DFT results

formula & symmetry & theory & remark & calculated reach of empty surface states into the gap [eV] & calculated reach of filled surface states into the gap [eV] & calculated part of the gap that surface states fill [eV] \\
\hline
Cd2Ge2As3P & C2 & a search for surface states (r²SCAN) & may differ on a face or cut of like energy & 0.00 & 0.00 & 0.00 \\
In2GeSe4 & C2/m & a search for surface states (r²SCAN) & - & 0.00 & 0.00 & 0.00 \\